Q: What does DFT (r2SCAN) give for orthorhombic CuTa2O6 (Pmmm)?
A: The cohesive energy with spin-orbit coupling is 6.57 eV/atom.

Q: What does DFT (r2SCAN) give for Ca2Ta2O7 (Cmc21)?
A: The cohesive energy with spin-orbit coupling is 6.86 eV/atom.

Task: estimate the DFT (r2SCAN) result for orthorhombic Ni2IrZn (Pmm2).
Answer: cohesive energy with spin-orbit coupling 4.37 eV/atom

Q: What does DFT (r2SCAN) give for monoclinic Na2MnIr2S6 (C2/m)?
A: The cohesive energy with spin-orbit coupling is 4.09 eV/atom.